ReW3O12 (Im-3m, #229) by DFT-PBEsol -> ΔH_f -2.1 eV/atom
MnNi3Cu3 (I4mm, #107) by MACE-MPA-0 (machine-learned potential) -> incompressibility 153 GPa
Mg2SnSe4 (Cmc21, #36) by DFT (LDA) -> cell volume per atom 23 Å³/atom
TaNbSe (P4mm, #99), on the lattice of TaNbS by DFT (LDA) -> D(E) averaged from about 0.2 eV below to about 0.2 eV above E_F 0.498 states/eV per atom
AgH2OCl (Pmma, #51), +2% biaxial strain in the (001) plane by DFT-PBEsol -> electron band mass 0.36 m₀
B3N2P (Fmm2, #42) by PBE0 -> strong-absorption onset (α = 10 μm⁻¹) 3.984 eV, R at 589 nm 16.73 %, 589 nm refractive index 2.384, imaginary refractive index (589 nm) 0.000, 193 nm refractive index 1.783, imaginary refractive index (193 nm) 0.791
AlGa3P4 (P3m1, #156) by DFT-PBEsol -> cell volume per atom 20 Å³/atom
Al5N2P2Sb (I-4m2, #119) by PET-OMat-S (machine-learned potential) -> softest optical mode frequency at q = 0 (negative if unstable) 83.77 1/cm
C2N2O6Se2 (C2/c) by r²SCAN+D3(BJ)-ATM -> cell volume per atom 14 Å³/atom
HfZrN2 (P-6m2, #187) by PBEsol+SOC -> D(E) averaged from about 0.2 eV below to about 0.2 eV above E_F 0.270 states/eV per atom
Mg2CdZnS4 (P3m1), P3m1 order with 40% unlike pairs by DFT-r2SCAN -> relative energy taking the P3m1 atomic ordering with 20% unlike-species pairs as zero 0.603 meV per atom
SrY2S4 (P2/m, #10) by DFT-HSE06 -> calculated energy gap 2.6 eV; vs lab value: SrY2S4 (orthorhombic, Pnma): band gap 3.1 eV